{"formula": "In2BaAs2", "sg": "P2/m", "case": "substitutional selenium impurity at the arsenic site (Se_As) (site 2 of 4), 1 out of 16", "xc": "rev-vdW-DF2", "calculated HOMO-LUMO energy gap ΔE_HL [eV]": 0.000}
{"formula": "ZnK4Sb2", "sg": "R-3m", "case": "(10-10) slab, slab thickness = 6.9 Å", "xc": "PBEsol", "vacuum work function [eV]": 2.82}
{"formula": "AlVSc2O6", "sg": "R3", "case": "substitutional zirconium impurity at the vanadium site (Zr_V), 1 out of 4", "xc": "r²SCAN", "M_tot per cell [Bohr magnetons]": 7, "largest atomic spin magnetic moment [Bohr magnetons]": 1.800}
{"formula": "Co2RhLa6", "sg": "P-31m", "xc": "PET-OMat-S (machine-learned potential)", "remark": "without LO-TO splitting", "highest-frequency Γ mode without LO–TO splitting [cm-1]": 146}
{"formula": "Cu2AsCl", "sg": "P3m1", "case": "(11-20) surface, 5.0 Å film", "xc": "BLYP", "ionization potential (IP) [eV]": 4.48}
{"formula": "Ni2CeSi2", "sg": "I4/mmm", "case": "(100) slab, slab thickness = 8.0 Å", "xc": "PBEsol", "average nearest-neighbor distance [Å]": 2.383, "film thickness (nucleus to nucleus) [Å]": 6.171, "minimum distance between any two atoms [Å]": 2.233}
{"formula": "Ni3Pt4Fe2", "sg": "C2/m", "case": "(110) slab, slab thickness = 10.2 Å", "xc": "HSE06", "remark": "doubtful: it includes the strain energy of another functional's geometry", "surface energy γ [J/m²]": 1.97}
{"formula": "Ga3B2P3Sb2", "sg": "R3m", "case": "(11-20) surface, 5.6 Å film", "xc": "HSE06", "electron affinity χ [eV]": 4.50}
{"formula": "melilite-type CuBa2Ge2O7", "case": "(100) slab, slab thickness = 12.7 Å", "xc": "SOGGA", "net magnetic moment μ [μB per atom]": 0.08}
{"formula": "LaLuGa2O6", "sg": "R32", "xc": "PBEsol", "direction-averaged optical dielectric constant": 4.883, "static refractive index n(0) averaged over directions": 2.210, "birefringence (n_e − n_o)": -0.063}
{"formula": "Cu2HfSi2", "sg": "I4/mmm", "xc": "r²SCAN", "average volume per atom [Å³/atom]": 14.0}
{"formula": "AgP2F12", "sg": "P-1", "case": "nanosheet, 2-layer", "xc": "r2SCAN+D3(BJ)", "average nearest-neighbor distance [Å]": 1.651, "thickness t measured between outermost atomic centres [Å]": 14.62, "mean layer spacing [Å]": 7.900}
{"formula": "ZnHg5Te6", "sg": "P3m1", "case": "neutral vacancy on the mercury sublattice (V_Hg) (site 5 of 5), calculated in a cell of 48 atoms", "xc": "LDA", "remark": "doubtful", "M_tot per cell [Bohr magnetons]": 0.000}
{"formula": "Cd2RbCsSb2", "sg": "P4mm", "case": "substitutional lithium impurity at the cadmium site (Li_Cd), 1 out of 8", "xc": "PET-OMat-S (machine-learned potential)", "ΔE_sub [eV]": -0.37}
{"formula": "CoIrMo2", "sg": "P4/mmm", "case": "substitutional nickel impurity at the cobalt site (Ni_Co), 1 out of 8", "xc": "PET-OMat-S (machine-learned potential)", "ΔE_sub [eV]": -0.01}
{"formula": "AlGaInP3", "sg": "Cc", "case": "(010) slab, slab thickness = 17.8 Å", "xc": "v2-sregTM", "electron affinity χ [eV]": 4.10}